First-principles data

gas-phase reaction Ru(C2H5)Cp(CO)2 + Si(O)(OSiH3)2 → Ru(OSi(OSiH3)2(CH2CH3))Cp(CO)2, second reactant: a molecular model of a silanone, which is an Si=O; surface modeled: silica
functional: PBE0-D3(BJ)//ωB97X-D3(BJ)
remark: not checked against measurements
298 K enthalpy of the transition structure for elementary step 2 of 2 on the singlet PES relative to infinitely separated reactants: -100.6 kJ/mol